Simulation summary

crystal & symmetry & system & theory & total energy per atom referenced to zero strain [meV atom⁻¹] & uniaxial tensile stress (negative in compression) [GPa] \\
\hline
cubic In$_{4}$As$_{3}$P & P$\bar{4}$3m & +1.5% axial strain in the [001] direction & GFN1-xTB (tight binding) & 0.575 & 0.466 \\
InScGaAlO6 & R3 & +1.5% uniaxial strain along [0001] & MACE-MPA-0 (machine-learned potential) & 1.856 & 3.705 \\